First-principles data

- tetragonal MgAl₂Se₄ in P4̄2m, neutral Se-on-Mg antisite (Se_Mg), 28-atom supercell, referenced to the pure elements: SCAN (remark: doubtful: it includes the strain energy of another functional's geometry) defect formation energy 4.24 eV
- monoclinic RhPd₃Ge₄ in Pm, neutral Rh-on-Ge antisite (Rh_Ge) (site 1 of 4), 32-atom supercell, referenced to the pure elements: r²SCAN+SOC (remark: doubtful: it includes the strain energy of another functional's geometry) defect formation energy 2.24 eV
- hexagonal Mo₄Cr₃ in P6/mmm, neutral vacant Mo site (Va_Mo) (14-fold site), chromium-rich, 28 atoms/cell: r²SCAN+rVV10 defect formation energy 3.13 eV
- monoclinic HfTi₄C₂N₃ in C2/m, neutral vacant N site (Va_N) (next to 1 Hf and 5 Ti), 30-atom supercell, referenced to the pure elements: PBEsol defect formation energy 2.91 eV
- monoclinic KCu₂TaSe₄ in Pm, neutral Cu-on-Ta antisite (Cu_Ta), 32-atom supercell, referenced to the pure elements: HSE06 (remark: doubtful: it includes the strain energy of another functional's geometry) defect formation energy 5.54 eV
- InSb2Te4, neutral In vacancy in a sheet, 28-atom cell, from the pure elements: MS0 (remark: doubtful: it includes the strain energy of another functional's geometry) defect formation energy 0.20 eV
- monoclinic TlZnCl₃ in C2/m, neutral vacant Tl site (Va_Tl), 30-atom supercell, referenced to the pure elements: MACE-MPA-0 (machine-learned potential) defect formation energy 1.75 eV
- tetragonal TiMnIr₂Co₂Al₂ in P4̄m2, neutral Ti-on-Al antisite (Ti_Al) (site 2 of 2), 32-atom supercell, referenced to the pure elements: MACE-MPA-0 (machine-learned potential) defect formation energy 0.41 eV
- trigonal In₂Al₂AsSb₃ in P3m1, neutral vacant Al site (Va_Al) (next to 1 As and 3 Sb), 32-atom supercell, referenced to the pure elements: vdW-DF2 (remark: doubtful: it includes the strain energy of another functional's geometry) defect formation energy 1.97 eV
- rhombohedral Cd₆HgTe₇ in R3m, neutral vacant Te site (Va_Te) (site 3 of 7), 42-atom supercell, referenced to the pure elements: revTPSS (remark: doubtful: it includes the strain energy of another functional's geometry) defect formation energy 2.58 eV
- tetragonal Ba₂GaBi₅ in I4mm, neutral vacant Ga site (Va_Ga), 32-atom supercell, referenced to the pure elements: r2SCAN (remark: doubtful: it includes the strain energy of another functional's geometry) defect formation energy -0.11 eV
- trigonal Ba₂Au₆Ge₃ in P31m, neutral Au interstitial (Auᵢ), 33-atom supercell, referenced to the pure elements: HSE06 (remark: doubtful: it includes the strain energy of another functional's geometry) defect formation energy -0.47 eV
- PdAu9Ag2 in P4/mmm, neutral Pd-on-Ag antisite, 24-atom cell, from the pure elements: PBEsol defect formation energy -0.18 eV
- Mg2RuPt9 in P4/mmm, neutral Mg vacancy, 24-atom cell, from the pure elements: r2SCAN defect formation energy 3.23 eV
- tetragonal Rb₂CuF₅ in P4/mmm, neutral vacant Rb site (Va_Rb), 32-atom supercell, referenced to the pure elements: PBEsol defect formation energy 5.74 eV
- trigonal Ti₆ZnAs₂ in P31m, neutral vacant As site (Va_As), 54-atom supercell, referenced to the pure elements: PBEsol defect formation energy 4.35 eV